Calculated properties

formula; system; theory; reacting Hf-O distance at the transition state [Å]; reacting Hf-C distance at the transition state [Å]; reacting C-W distance at the transition state [Å]; reacting O-W distance at the transition state [Å]
bare W(110) surface; "reaction [C4H7O]* + HfCp2Me2 → Me* + [C4H7O]Hf(C5H5)2Me* (HfCp2Me2 = bis(cyclopentadienyl)dimethylhafnium) at a full inhibitor layer of butanal (bound by butanal → C4H7O* + ½ H2; 4.0 per nm²), less one molecule per cell,, surface cell area 1.48 nm²"; r2SCAN+rVV10; 2.74; 3.12; 2.34; 2.25